Computed values

vdW-DF-C09 predicts that VMoCu<sub>10</sub> (C2/m, #12) (remark: doubtful: it includes the strain energy of another functional's geometry) has an alloy formation enthalpy from the Cmmm parent compounds VCu<sub>5</sub> and MoCu<sub>5</sub> of 17.19 meV atom⁻¹.